DFT results

hybrid DFT (HSE06) run on tetragonal SrMgSn3 (#119) finished: DOS near E_F (about ±0.2 eV) = 0.384 states/eV per atom
WC run on Rh2NiAl (P4/mmm) finished: DOS near E_F (about ±0.2 eV) = 0.962 states/eV per atom, average electron speed at the Fermi level = 2.725 10⁵ m/s